## HfTi2TaSi8 (Pm), neutral Hf-on-Ti antisite (site 2 of 2), 24-atom cell
DFT-r2SCAN results
density of states within about 0.4 eV of the Fermi energy: 0.327 states/eV per atom